Within r²SCAN+rVV10, monoclinic K<sub>3</sub>BiPu<sub>2</sub>S<sub>6</sub> (potassium bismuth plutonium sulfide) (C2/m, no. 12) is found to have a n(K 3p) per atom summed over filled states of 6.0, a K 3p-band center vs. VBM (occupied states) of -14.10 eV, a n(Bi 6s) per atom summed over filled states of 1.9, a Bi 6s-band center vs. VBM (occupied states) of -10.44 eV, a n(Bi 6p) per atom summed over filled states of 2.1 and a n(Pu 6d) per atom summed over filled states of 2.0.

Within r²SCAN+rVV10, KRbS₄Sb₂ (C2) is found to have a n(Rb 4p) per atom summed over filled states of 6.0, a Rb 4p-band center vs. VBM (occupied states) of -10.20 eV, a n(K 3p) per atom summed over filled states of 6.0, a K 3p-band center vs. VBM (occupied states) of -13.29 eV, a n(Sb 5s) per atom summed over filled states of 1.8 and a Sb 5s-band center vs. VBM (occupied states) of -8.31 eV.

Ti4Mo2C3S3 (C2/c) was studied in r2SCAN, where its n(S 3p) per atom summed over filled states equals 4.6 and its centroid of the occupied S 3p PDOS (E<sub>F</sub> = 0) equals -5.41 eV.

triclinic Sb<sub>2</sub>S<sub>6</sub>O<sub>21</sub> (P-1, no. 2) was studied in r²SCAN+rVV10, where its n(O 2p) per atom summed over filled states equals 4.8 and its O 2p-band center vs. VBM (occupied states) equals -3.25 eV.

Zn4Ga4Al3 (P-1) was studied in r2SCAN, where its n(Al 3p) per atom summed over filled states equals 2.5 and its centroid of the occupied Al 3p PDOS (E<sub>F</sub> = 0) equals -4.45 eV.

Within r²SCAN+U+rVV10, BaBr<sub>4</sub>Co (No. 141) is found to have a n(Ba 5p) per atom summed over filled states of 6.0, a Ba 5p-band center vs. VBM (occupied states) of -11.27 eV, a n(Co 3d) per atom summed over filled states of 7.3, a Co 3d-band center vs. VBM (occupied states) of -2.99 eV, a n(Br 4p) per atom summed over filled states of 5.7 and a Br 4p-band center vs. VBM (occupied states) of -1.25 eV.

Within r2SCAN, tetragonal Cr-Pd-Pt compound CrPd<sub>3</sub>Pt<sub>12</sub> (P4/mmm, no. 123) is found to have a n(Cr 3d) per atom summed over filled states of 4.8, a centroid of the occupied Cr 3d PDOS (E<sub>F</sub> = 0) of -2.24 eV, a n(Pd 4d) per atom summed over filled states of 9.2, a centroid of the occupied Pd 4d PDOS (E<sub>F</sub> = 0) of -2.81 eV, a n(Pt 5d) per atom summed over filled states of 8.9 and a centroid of the occupied Pt 5d PDOS (E<sub>F</sub> = 0) of -3.40 eV.

CuPtWO6 (Pc) was studied in r²SCAN+U, where its n(Cu 3d) per atom summed over filled states equals 9.2, its Cu 3d-band center vs. VBM (occupied states) equals -3.77 eV, its n(Pt 5d) per atom summed over filled states equals 7.5, its Pt 5d-band center vs. VBM (occupied states) equals -3.92 eV, its n(W 5d) per atom summed over filled states equals 3.0 and its W 5d-band center vs. VBM (occupied states) equals -5.10 eV.

Within r2SCAN, tetragonal Y-Cu-Zn compound Y<sub>2</sub>Cu<sub>3</sub>Zn<sub>5</sub> (P-4m2, no. 115) is found to have a n(Y 4d) per atom summed over filled states of 2.5, a centroid of the occupied Y 4d PDOS (E<sub>F</sub> = 0) of -2.18 eV, a n(Cu 3d) per atom summed over filled states of 9.8, a centroid of the occupied Cu 3d PDOS (E<sub>F</sub> = 0) of -3.22 eV, a n(Zn 3d) per atom summed over filled states of 10 and a centroid of the occupied Zn 3d PDOS (E<sub>F</sub> = 0) of -7.46 eV.

Within r²SCAN+rVV10, C16H15N3O2S (P-1) is found to have a n(N 2p) per atom summed over filled states of 3.1, a N 2p-band center vs. VBM (occupied states) of -4.16 eV, a n(S 3p) per atom summed over filled states of 1.7 and a S 3p-band center vs. VBM (occupied states) of -7.04 eV.

rhombohedral Pd<sub>6</sub>Au<sub>2</sub>BP (R-3, no. 148) was studied in r2SCAN, where its n(P 3p) per atom summed over filled states equals 3.5 and its centroid of the occupied P 3p PDOS (E<sub>F</sub> = 0) equals -5.24 eV.

Within r²SCAN+U, monoclinic Sr<sub>2</sub>Ca<sub>2</sub>CoFe<sub>3</sub>O<sub>12</sub> (Pm, no. 6) is found to have a n(Co 3d) per atom summed over filled states of 6.7, a centroid of the occupied Co 3d PDOS (E<sub>F</sub> = 0) of -5.18 eV, a n(Fe 3d) per atom summed over filled states of 5.6, a centroid of the occupied Fe 3d PDOS (E<sub>F</sub> = 0) of -6.06 eV, a n(O 2p) per atom summed over filled states of 5.1 and a centroid of the occupied O 2p PDOS (E<sub>F</sub> = 0) of -2.69 eV.

CrSe2 (P63/mmc) was studied in r²SCAN+rVV10, where its n(Cr 3d) per atom summed over filled states equals 5.0, its Cr 3d-band center vs. VBM (occupied states) equals -2.01 eV, its n(Se 4p) per atom summed over filled states equals 4.3 and its Se 4p-band center vs. VBM (occupied states) equals -2.82 eV.

La2Pt6GeB (I4mm) was studied in r2SCAN, where its n(Ge 4s) per atom summed over filled states equals 1.3, its centroid of the occupied Ge 4s PDOS (E<sub>F</sub> = 0) equals -10.24 eV, its n(Ge 4p) per atom summed over filled states equals 2.8, its centroid of the occupied Ge 4p PDOS (E<sub>F</sub> = 0) equals -4.62 eV, its n(B 2p) per atom summed over filled states equals 2.4 and its centroid of the occupied B 2p PDOS (E<sub>F</sub> = 0) equals -4.74 eV.

monoclinic NbCoP (niobium cobalt phosphide) (P2<sub>1</sub>/m, no. 11) was studied in r2SCAN, where its n(Nb 4d) per atom summed over filled states equals 4.5, its centroid of the occupied Nb 4d PDOS (E<sub>F</sub> = 0) equals -3.47 eV, its n(Co 3d) per atom summed over filled states equals 7.9, its centroid of the occupied Co 3d PDOS (E<sub>F</sub> = 0) equals -2.33 eV, its n(P 3p) per atom summed over filled states equals 3.6 and its centroid of the occupied P 3p PDOS (E<sub>F</sub> = 0) equals -5.73 eV.

Within r2SCAN, tetragonal La-Ta-Ru compound LaTa<sub>2</sub>Ru<sub>3</sub> (P4/mmm, no. 123) is found to have a n(Ru 4d) per atom summed over filled states of 7.3 and a centroid of the occupied Ru 4d PDOS (E<sub>F</sub> = 0) of -2.72 eV.